Compound & Symmetry & Method & Result \\
\hline
tetragonal CuRbO & I4/mmm & r²SCAN & calculated bandgap energy 1.5 eV \\
orthorhombic Sc5CP2 & Pbam & r²SCAN & mean Bader effective charge QB of Sc 1.35 e; mean Bader effective charge QB of C -2.45 e; mean Bader effective charge QB of P -2.15 e \\
triclinic MoW6V3 & P-1 & r²SCAN & mean V Bader volume 10.9 Å^3; mean W Bader volume 17.2 Å^3; mean Mo Bader volume 15.2 Å^3 \\
TiInBi & Ima2 & r²SCAN & net spin moment 0.0 μ_B/atom \\
tetragonal ordered Mg0.4Zn0.6Se0.2S0.8 & I-4m2 & r²SCAN & ab-plane effective electron mass 0.23 m_e; electron effective mass me* along the c direction 0.24 m_e \\
rhombohedral BiAg2RbCl6 & R3 & r2SCAN+rVV10 & energy spacing of the two uppermost valence bands 0.00 eV \\
TlMnHfS3 & Cmcm & r²SCAN & mean Bader effective charge QB of Tl 0.65 e; mean Bader effective charge QB of Mn 0.99 e; mean Bader effective charge QB of Hf 2.06 e; mean Bader effective charge QB of S -1.23 e \\
Gd2PtAl6Si4 & R-3m & r²SCAN & ħω_p 3.75 eV; root-mean-square Fermi velocity 6.84 ×10⁵ m/s; ρ0 × λ 25.1 ×10⁻¹⁶ Ω m²; plasma frequency along the direction where it is lowest 1.81 eV; ωp,max 4.42 eV; ρ × λ (best axis) 18.4 ×10⁻¹⁶ Ω m² \\